Computed values

BaIrAsF in P4/nmm, tetragonal by DFT-r2SCAN → small-sphere absorption in water over the 400–700 nm range 12 μm²/μm³, small-sphere absorption in water over the 700–1350 nm range 7.8 μm²/μm³
Sr2In3Ga in Cm by DFT-r2SCAN → mean interband ε″ (800–2500 nm) 28